Calculated properties

formula; symmetry; case; method; remark; result
MnFe2Ge3; Cmmm; -; r²SCAN; -; "density of states within about 0.2 eV of the Fermi level 0.529 states/eV per atom; spin polarisation near the Fermi level 27.64 %; largest spin moment on one atom 2.740 μB"
Sn3TeS2Se3; P3m1; -; optB88-vdW; -; density of states within about 0.2 eV of the Fermi level 0.200 states/eV per atom
Zr3NbGa2C2; P3m1; -; GGA-PBEsol; -; "density of states within about 0.2 eV of the Fermi level 0.360 states/eV per atom; shear modulus (Hill average) 95.76 GPa; Young's modulus (Hill average) 236.2 GPa; elastic constant C11 275.0 GPa; elastic constant C12 77.43 GPa; elastic constant C13 96.14 GPa"
MgAgAl4; C2/m; biaxial ε∥ = +2.4%, (001) plane; HSE; -; "density of states within about 0.2 eV of the Fermi level 0.288 states/eV per atom; energy relative to the unstrained cell 6.193 meV/atom; mean in-plane stress, positive in tension 2.315 GPa"
Au6LiAg; Cmmm; [010] axis strained uniaxially by +1.5%; r²SCAN; -; "density of states within about 0.2 eV of the Fermi level 0.266 states/eV per atom; energy relative to the unstrained cell 0.656 meV/atom; uniaxial stress, positive in tension 0.692 GPa"
TiNbAu; P4/nmm; -; SCAN; -; density of states within about 0.2 eV of the Fermi level 0.881 states/eV per atom
Zr3In2Ga; P4/mmm; -; AM05; -; density of states within about 0.2 eV of the Fermi level 0.729 states/eV per atom
ZnNi; R-3m; -; PBEsol+SOC; -; density of states within about 0.2 eV of the Fermi level 0.711 states/eV per atom
Mo5W; P4/mmm; -; r²SCAN; doubtful; density of states within about 0.2 eV of the Fermi level 0.490 states/eV per atom
AlB; R-3m; -; rev-vdW-DF2; -; "density of states within about 0.2 eV of the Fermi level 0.196 states/eV per atom; mean Fermi velocity 12.99 10⁵ m/s"
PtCu2Al; P4/mmm; on the lattice of NiCu2Al; HSE; -; "density of states within about 0.2 eV of the Fermi level 0.278 states/eV per atom; mean Fermi velocity 8.971 10⁵ m/s"
TaRh2; Cmmm; biaxial ε∥ = -1.6%, (001) plane; rVV10; -; density of states within about 0.2 eV of the Fermi level 0.524 states/eV per atom